* alpha-Mg$_{2}$O$_{7}$P$_{2}$: r2SCAN hydrostatic pressure coefficient of the energy gap 53.5 meV/GPa, calculated volume deformation potential of the band gap a$_{V}$ -6.23 eV, calculated direct band gap deformation potential ∂E$_{g}$,dir/∂ln V -6.02 eV, hydrostatic bulk modulus 116 GPa
* C$_{6}$FeMn$_{2}$N$_{6}$ (P$\bar{3}$1m, trigonal): r2SCAN hydrostatic pressure coefficient of the energy gap -36.5 meV/GPa, calculated volume deformation potential of the band gap a$_{V}$ 2.56 eV, calculated direct band gap deformation potential ∂E$_{g}$,dir/∂ln V 2.89 eV, logarithmic derivative of the magnetic moment with respect to volume 0.14, hydrostatic bulk modulus 70.3 GPa